Computed values

Y3C(001) [#71] | r2SCAN+rVV10 | work function: 3.17 eV
Ru2TiSc(331) [#225] | GGA-PBEsol | work function: 3.93 eV
Hg9Al2Ge4F24 [P-3], (0001) surface | r2SCAN+rVV10 | work function: 3.34 eV
RhNiY2(211) [#225], NM calculation | GGA-PBEsol | work function: 3.14 eV
Pt2Fe6LaNaSb24(10-11) [#148], NM calculation | r²SCAN | work function: 4.49 eV
ThYB5(100) [#14] | r²SCAN | work function: 4.60 eV
niobium(III) nitride(01-12) [#166] | GGA-PBEsol | work function: 3.46 eV; vs lab value: NbN (phase not stated): work function 3.92 eV
Cs8Te(110) [#87] | r²SCAN | work function: 1.86 eV
Nb6Zr(10-11) [#148] | r²SCAN | work function: 3.80 eV
CoMnSi4(101) [#64], NM calculation | r²SCAN | work function: 4.95 eV
L12 Ni3Ge(111) [#221] | r²SCAN | work function: 4.91 eV
Zr5SnTe2 [I4/mcm], (100) surface | r2SCAN+rVV10 | work function: 3.72 eV
Re4Ta7B4(010) [#71] | r²SCAN | work function: 4.35 eV
Pt2PdTa(010) [#59] | r²SCAN | work function: 4.98 eV
WTiO4(010) [#14] | r2SCAN+rVV10 | work function: 4.80 eV
antiperovskite SnBa3O(210) [#221] | r2SCAN+rVV10 | work function: 2.41 eV